Na<sub>3</sub>MgSbS (space group P4/nmm, No. 129) by r²SCAN+rVV10 → calculated density 2.68 g/cm3, energy above the convex hull of competing phases 19 meV per atom, cohesive energy E<sub>c</sub> 2.79 eV/atom
Nb<sub>5</sub>Si<sub>3</sub> (space group I4/mcm, No. 140) by DFT-r2SCAN → calculated density 7.07 g/cm3, energy above the convex hull of competing phases -61 meV per atom, cohesive energy E<sub>c</sub> 6.51 eV/atom, Fermi-level density of states 0.37 per eV per atom; vs expt.: density 7.2 g/cm³ (β, tetragonal, from X-rays)